Computed values

crystal, case, theory, remark, result
bare TiN(100) slab, "reaction MoO2Cl2 → MoO2Cl* + Cl* at a full inhibitor layer of iodoethane (bound by EtI → C2H5* + I*; 1.7 per nm²), lateral cell area 1.78 nm², under 10 Pa of gas", transition-state theory on rev-vdW-DF2//r2SCAN+rVV10, "not checked against measurements; the product can fall back, so it assumes a further step that takes 1 s; with estimated vibrations", "base-10 logarithm of the per-site net rate in s⁻¹ at 250 °C, assuming no competing reactions -2.0; base-10 logarithm of the per-site net rate in s⁻¹ at 400 °C, assuming no competing reactions -1.3; base-10 logarithm of the per-site net rate in s⁻¹ at 550 °C, assuming no competing reactions -0.9"
"HfO2 (amorphous, 6.7 surface F per nm²)", "(cyclopentadienyl)tris(dimethylamido)hafnium adsorbed, lateral cell area 1.19 nm², under 10 Pa of gas", transition-state theory on HSE06-D3(BJ)//r2SCAN+rVV10, not checked against measurements; one patch of a glass that a learned potential made; the slab has a lower form, "log₁₀ of the equilibrium fractional surface coverage of the undissociated molecule at 250 °C, reactions excluded 0.0"
clean (110) surface of tungsten, "bis(acetylacetonato)dioxomolybdenum adsorbed on a full inhibitor layer of bis(dimethylamino)dimethylsilane (bound by SiMe2(NMe2)2 → SiC4H12N* + C2H6N*; 1.3 per nm²), less one molecule per cell,, in-plane cell area 1.48 nm²", rev-vdW-DF2//r2SCAN+rVV10, not checked against measurements, "adsorption energy for molecular (undissociated) adsorption, negative if favorable -5.27 eV"
clean (0001) surface of ruthenium, "reaction Ru(tmm)(CO)3 → C7H5O3Ru* + H* (by C-H scission; Ru(tmm)(CO)3 = tricarbonyl(trimethylenemethane)ruthenium) at a full inhibitor layer of (3-aminopropyl)triethoxysilane (bound by APTES → SiC9H22NO3* + ½ H2; 1.3 per nm²), lateral cell area 1.57 nm², under 10 Pa of gas", transition-state theory on r2SCAN+rVV10, not checked against measurements; with estimated vibrations, Arrhenius activation energy of the reaction from the adsorbed state at 250 °C 0.26 eV; log10 of the frequency factor for reaction of the adsorbed molecule in s⁻¹ at 250 °C 12.5; log10[k(250 °C)/s⁻¹] for the adsorbed precursor state reacting 10.0; log10 of the reverse rate constant in s⁻¹ at 250 °C 5.6; log10 of the reaction probability per surface collision at 250 °C -2.8
bare Cu(111), "reaction RuO4 → RuO4* (between the inhibitors) at a full inhibitor layer of butyltrihydroxysilane (bound by Si(nBu)(OH)3 → SiC4H11O3* + ½ H2; 5.4 per nm²), less one molecule per cell,, 1.48 nm² cell, gas at 10 Pa", transition-state theory on optB88-vdW//r2SCAN+rVV10, "not checked against measurements; from a constrained structure, not a true saddle; the inhibitors move aside, over an unknown barrier; the reference layer relaxed to a lower form; the top may be a constrained point on the way into the layer; with estimated vibrations", "base-10 logarithm of the per-site net rate in s⁻¹ at 150 °C, assuming no competing reactions 1.6; base-10 logarithm of the per-site net rate in s⁻¹ at 250 °C, assuming no competing reactions -0.6; base-10 logarithm of the per-site net rate in s⁻¹ at 350 °C, assuming no competing reactions -2.5"
OH-terminated amorphous SiO2 (4.1 OH nm⁻²), "reaction O-H* + TiI4 → O-TiI3* + HI at a full inhibitor layer of (dimethylamino)trimethylsilane (bound by SiMe3(NMe2) + H* → SiC3H9* + C2H7N; 2.8 per nm²), lateral cell area 1.45 nm², under 10 Pa of gas", transition-state theory on rev-vdW-DF2//r2SCAN+rVV10, not checked against measurements; one patch of a glass that a learned potential made; the slab has a lower form; with estimated vibrations, Arrhenius activation energy of the reaction from the adsorbed state at 400 °C 2.47 eV; log10[k(400 °C)/s⁻¹] for the adsorbed precursor state reacting -6.8; log10 of the reverse rate constant in s⁻¹ at 400 °C 7.3; log10 of the reaction probability per surface collision at 400 °C -22.1